First-principles data

Q: What does ωB97M-V/SMD//B3LYP-D4 give for the fourth transition structure for aqueous-phase cleavage of W-O in WO$_{2}$(OH)-OWO$_{2}$OH by H$_{3}$PO$_{4}$, as a cluster model of WO$_{3}$ (4 further explicit waters, etchant at 1 mol/L, a path on which the metal first binds the new group; at this point: W-O breaks)?
A: The Wiberg index of the scissile W–O bond to the leaving group is 0.04, the IAO charge on the central W atom is 2.09 e and the charge of the departing O atom in the intrinsic atomic orbital basis is -0.80 e.